Compound, Case, Theory, Remark, Result
a-HfO2 (6.7 OH/nm²), "reaction Hf(NO3)4 → Hf(NO3)3* + NO3* at a full inhibitor layer of (dimethylamino)trimethylsilane (bound by SiMe3(NMe2) + H* → SiC3H9* + C2H7N; 2.5 per nm²), less one molecule per cell,, 1.19 nm² cell, gas at 10 Pa", transition-state theory on HSE06-D3(BJ)//r2SCAN+rVV10, not checked against measurements; one patch of a glass that a learned potential made; with estimated vibrations, "Arrhenius E_a of the reaction from the adsorbed state at 250 °C 0.37 eV; log10(k/s⁻¹) from the adsorbed state at 250 °C 9.6; log10 of the reverse rate constant in s⁻¹ at 250 °C 8.4; log10 of the forward rate per site in s⁻¹ at 250 °C, ignoring the reverse reaction 4.0"
clean W(110) surface, "reaction C5H7N2* + H2 → IMe + H* at a full inhibitor layer of 1,3-dimethylimidazol-2-ylidene (bound by IMe → C5H7N2* + ½ H2; 3.4 per nm²), 1.48 nm² cell, gas at 10 Pa", transition-state theory on r2SCAN+rVV10, this method missed its lab check on layers' densities and losses; the saddle may be that of another motion, Arrhenius E_a of the reaction from the adsorbed state at 250 °C 0.35 eV; log10 of the attempt frequency for reaction from the adsorbed state in s⁻¹ at 250 °C 10.1; log10(k/s⁻¹) from the adsorbed state at 250 °C 6.8; log10 of the reverse rate constant in s⁻¹ at 250 °C 7.6; log10 of the reactive sticking probability at 250 °C -12.7
clean TiN(100), "reaction RuCpEt(CO)2 → Ru(C5H5)(CO)2* + Et* (RuCpEt(CO)2 = dicarbonyl(cyclopentadienyl)(ethyl)ruthenium) at a full inhibitor layer of bis(dimethylamino)dimethylsilane (bound by SiMe2(NMe2)2 → SiC4H12N* + C2H6N*; 1.1 per nm²), less one molecule per cell,, 1.78 nm² cell, gas at 10 Pa", transition-state theory on optB88-vdW//r2SCAN+rVV10, not checked against measurements; its electronic state is in doubt; with estimated vibrations, "Arrhenius E_a of the reaction from the adsorbed state at 250 °C 0.80 eV; log10(k/s⁻¹) from the adsorbed state at 250 °C 7.1; log10 of the reverse rate constant in s⁻¹ at 250 °C -0.1; log10 of the forward rate per site in s⁻¹ at 250 °C, ignoring the reverse reaction 3.0"
a-SiO2 (4.1 OH/nm²), "reaction O-H* + Ru(acac)2(CO)2 → O-Ru(acac)(CO)2* + Hacac (Ru(acac)2(CO)2 = bis(acetylacetonato)dicarbonylruthenium) at a full inhibitor layer of (dimethylamino)trimethylsilane (bound by SiMe3(NMe2) + H* → SiC3H9* + C2H7N; 2.8 per nm²), less one molecule per cell,, 1.45 nm² cell, gas at 10 Pa", transition-state theory on HSE06-D3(BJ)//r2SCAN+rVV10, "not checked against measurements; crowded by its periodic images; from a constrained structure, not a true saddle; one patch of a glass that a learned potential made; the slab has a lower form; the top may be a constrained point on the way into the layer; with estimated vibrations", Arrhenius E_a of the reaction from the adsorbed state at 250 °C 1.02 eV; log10(k/s⁻¹) from the adsorbed state at 250 °C 1.2
clean Ru(0001) surface, "reaction Ru(EtCp)2 → C14H17Ru* + H* (by C-H scission; Ru(EtCp)2 = bis(ethylcyclopentadienyl)ruthenium) at a full inhibitor layer of (3-aminopropyl)triethoxysilane (bound by APTES → SiC9H22NO3* + ½ H2; 1.3 per nm²), less one molecule per cell,, 1.57 nm² cell, gas at 10 Pa", transition-state theory on rev-vdW-DF2//r2SCAN+rVV10, not checked against measurements; a higher saddle may lie on the way; with estimated vibrations, Arrhenius E_a of the reaction from the adsorbed state at 250 °C 0.23 eV; log10(k/s⁻¹) from the adsorbed state at 250 °C 10.9; log10 of the reverse rate constant in s⁻¹ at 250 °C 7.7; log10 of the reactive sticking probability at 250 °C 0.0